pristine Ag(111), surface Ag atom (bonded to 9 Ag, and to Cl of the adsorbate; level with the adsorbate-free surface's top heavy atom; one of 7 alike) beside the adsorbed product of the step MoCl5 → MoCl4* + Cl*, adsorption density 0.87 nm⁻²
functional: r2SCAN on r2SCAN+rVV10 geometries
remark: may be in another magnetic state; the product may have lower forms
ground-state partial charge on Ag from Bader analysis: 0.13 e
net Bader charge of the core-ionized silver atom, core-hole charge included: 0.57 e
spread of the Ag 3d5/2 initial-state shifts across like atoms (highest minus lowest): 0.14 eV

cubic intermetallic IrAl (space group Pm-3m, no. 221), Ag diffusion via vacancies, substitutional on the Ir site, paired with V_Ir
functional: r2SCAN
net Bader charge of the Ag atom in the transition state: -0.91 e
local magnetic moment on Ag in the transition state: 0 μ_B
relaxation volume ΔV$_{rel}$ at the transition state: 7.0 Å³
d$_{min}$(Ag-Al) at the TS: 2.59 Å
d$_{min}$(Ag-Ir) at the TS: 2.91 Å

orthorhombic nickel silicide (Ni$_2$Si) (space group Pnma, no. 62), one extra Ag atom, in a Ni site, the original Ni pushed off it
functional: r2SCAN
q$_{Bader}$(Ag): -0.07 e
Ag magnetic moment: 0 μ_B
V$_{rel}$: 25.4 Å³
minimum Ag-Si distance: 2.49 Å
minimum Ag-Ni distance: 2.64 Å

MoC (space group P-6m2), Ag on C's site
functional: r2SCAN
q$_{Bader}$(Ag): -0.36 e
Ag magnetic moment: 0 μ_B
V$_{rel}$: 15.4 Å³
minimum Ag-Mo distance: 2.40 Å
minimum Ag-C distance: 2.80 Å

an extra Ag atom in amorphous SiO2 with one OH group to six Si, charge 0, mean over cells' lowest sites
functional: r2SCAN
remark: the glass is a bond-switching model
QTAIM charge of Ag: 0.12 e
net magnetic moment (spin): 1 μ_B

VN (space group P-6m2), Ag on N's site
functional: r2SCAN
q$_{Bader}$(Ag): -0.41 e
Ag magnetic moment: 0 μ_B
V$_{rel}$: 16.1 Å³
minimum Ag-V distance: 2.28 Å
minimum Ag-N distance: 2.64 Å

cubic W (space group Pm-3n, no. 223), Ag substitutional, most stable of the symmetry-inequivalent sites
functional: r2SCAN
q$_{Bader}$(Ag): -0.78 e
Ag magnetic moment: 0 μ_B
V$_{rel}$: -0.8 Å³
minimum Ag-W distance: 2.84 Å